Simulation summary

(001)-oriented ZrTa2N surface [No. 129] by DFT-r2SCAN -> r2SCAN-calculated energy of nondissociative adsorption of H2O -0.69 eV
Ti4C3N [Pm-3m], (100) surface by DFT-r2SCAN (remark: on the Ti2CN side of (100), N next to Ti, H to C) -> final-state energy for NH3 dissociation onto adjacent sites (r2SCAN) 0.08 eV
Fe2CoAl [No. 129] by DFT-r2SCAN -> elastic shear modulus 84 GPa, E-modulus 216 GPa
La5Sb4S [I4/m], (310) surface by r²SCAN+rVV10 -> WF 3.39 eV
BiAuS2 [No. 11] by the study of doping limits (r²SCAN+rVV10, against HSE06's band edges) -> upper limit of the Fermi level under n-type doping, measured down from the CBM 0.43 eV, p-type pinning level E_pin − E_VBM 0.45 eV, larger of the n-type and p-type doping limits 0.45 eV
La3NiSi3 [Imm2] by DFT-r2SCAN -> K0 70 GPa
cubic indium germanate by DFT-r2SCAN -> formation energy per atom -1.84 eV atom⁻¹
BiSbTe3 [No. 10], substitutional silicon on the antimony site by the study of a defect in HSE06 (with r²SCAN+rVV10's lattice and size correction) -> donor ionisation energy EC − ED calculated with HSE06 0.60 eV, HSE06 defect acceptor level above the VBM 0.04 eV, deepest defect level from the nearest band edge (HSE06) 0.04 eV
Bi3O2S3 [No. 139], chlorine at an interstitial site by the study of a defect (r²SCAN+rVV10, against HSE06's band edges) -> defect formation energy E_f (EF at midgap, most favorable chemical potentials) 2.10 eV, interstitial E_f at EF = Eg/2 (elemental chemical potential) 0.18 eV
alpha-Cu3V2O8 [P-1], (011) surface by the study of adsorption in HSE06+D4 (starting from r²SCAN's structures) -> adsorption energy E_ads of H2O calculated using HSE06 with the D4 dispersion correction -0.80 eV
SrAu4Cd2 [I4/mmm] by DFT-r2SCAN -> net magnetic moment μ 0.00 μB per atom
akdalaite (Al5O7(OH)), (10-10) slab by DFT-r2SCAN -> r2SCAN-calculated energy of nondissociative adsorption of H2 -0.06 eV
(3-2-12)-oriented La3Pd4 surface [No. 148] by DFT-r2SCAN -> WF 2.98 eV
MgGa2SiN4 [I-42m] by DFT-HSE06 -> computed bandgap energy 4.19 eV
ruthenarsenite (ruthenium arsenide) by DFT-r2SCAN -> formation energy per atom -0.31 eV atom⁻¹
Al2SeO6 [P42/mnm], (110) surface by DFT-r2SCAN -> surface energy σ 1.29 J/m2
Y2TlTe [No. 63] by r²SCAN+rVV10 -> volume 28.4 Å3/atom
Hg4Te2SeS [No. 82] by DFT-HSE06 -> computed bandgap energy 0.00 eV
Ag2CdGeTe3Se [Cm], (110) surface by DFT-r2SCAN -> surface energy σ 0.31 J/m2
(001)-oriented Sr5Ga6O14 surface [No. 14] by DFT-r2SCAN -> surface energy σ 1.07 J/m2
Ti3TaN2 [Cmcm], (130) surface by DFT-r2SCAN -> WF 4.09 eV
NdFeO3 [Pnma], (100) surface by DFT-r2SCAN (remark: 4f levels left out) -> semi-local DFT electron affinity (EA) 3.92 eV, semilocal ionization energy 5.61 eV
(101)-oriented Zn2GeS4 surface [No. 121] by DFT-r2SCAN (remark: on (101), next to S and Zn) -> Ea(H2* dissociation, r2SCAN) 0.75 eV, kinetic barrier to dissociative adsorption of H2 gas with the r2SCAN meta-GGA 0.653 eV, final-state energy for H2 dissociation onto adjacent sites (r2SCAN) 0.49 eV, ETS(H2 dissociation, r²SCAN) 0.65 eV
Cu2SiTe3 [No. 9] by HSEsol -> volume 25.4 Å3/atom